DFT results

crystal	space group	case	method	remark	C_Q(¹⁴N) [MHz]	∫(ρ↑ − ρ↓) dV over the atom's Voronoi cell [electrons]
AlN	-	Hf–Si defect pair (Hf_Al–Si_Al), charge -1, spin 1/2, about Cs symmetry, nucleus: N with 1 Si at 1.87 Å and 3 Al at 1.90 to 1.92 Å, 3.95 Å from the atom with the most spin, mean of 2 alike	r2SCAN on HSE06 geometries	-	1.03	0.025
beta-Si3N4	P63/m	Ir interstitial, charge -2, spin 1/2, about C3h symmetry, nucleus: N with 3 Si at 1.73 to 1.79 Å, 2.57 Å from the atom with the most spin, mean of 3 alike	r2SCAN on HSE06 geometries	this charge is never the stable one	-1.39	0.069